Crystal; Symmetry; Theory; K_0 [GPa]; experiment
orthorhombic niobium tungsten carbide Nb3WC4; Pmmn, no. 59; DFT (PBEsol); 340; -
trigonal Bi (bismuth); P-3m1, no. 164; r2SCAN+rVV10; 21; Bi (R-3m): bulk modulus 31.3 GPa (cast)
monoclinic O7 Si2 Ti2; P2_1/c, no. 14; r2SCAN+U; 158; -
monoclinic Cd1 Cu1 Ru2 Sc3 Zr1; C2/m, no. 12; r2SCAN+rVV10; 124; -
monoclinic zirconium tin sulfide ZrSn2S4; C2/m, no. 12; r2SCAN+rVV10; 45; -
orthorhombic lithium nickel nitride Li3Ni2N2; Pmm2, no. 25; r2SCAN meta-GGA; 70; -
Ba3(AsO4)2; R-3m; r2SCAN meta-GGA; 78; -
orthorhombic potassium copper hafnium sulfide KCuHfS3; Cmcm, no. 63; r2SCAN meta-GGA; 45; -
B; Pnnm; r2SCAN meta-GGA; 227; bulk modulus 237 GPa (γ-B28)
orthorhombic manganese cobalt phosphide MnCoP; Pnma, no. 62; r2SCAN meta-GGA; 172; -
LuVGe; I4/mmm; r2SCAN meta-GGA; 93; -
Rb7K2Pt2C4I5; P21/m; r2SCAN+rVV10; 22; -